Computed values

At the PBEsol level, Ga2O6PbZr (R32) shows a hole mass (harmonic mean over directions) of 1.431 m_e.
At the PBE level, Pb3S2Se (I4/mmm) (+0.8% biaxial strain parallel to (001)) shows a hole mass (harmonic mean over directions) of 0.154 m_e, an energy relative to the unstrained cell of 1.299 meV/atom and a mean in-plane stress, positive in tension of 0.980 GPa.
According to PBE, Ba2O9SrZr3 (P4/mmm) (remark: doubtful) has a hole mass (harmonic mean over directions) of 1.339 m_e.
According to PBE, C2N4Si (Cc) (remark: doubtful) has a hole mass (harmonic mean over directions) of 1.129 m_e.
At the LDA level, NbO4Y (P-4m2) shows a hole mass (harmonic mean over directions) of 1.388 m_e.
According to BLYP, a nanosheet of SbScSnTe4 has a hole mass (harmonic mean over directions) of 0.346 m_e.
At the SCAN level, AlGa2InN6Y2 (P1) (ε_[001] = +1.5%, uniaxial) (remark: doubtful) shows a hole mass (harmonic mean over directions) of 1.562 m_e.
At the PBEsol level, AlGe2O6Ta (P4/mmm) (remark: doubtful) shows a hole mass (harmonic mean over directions) of 0.438 m_e.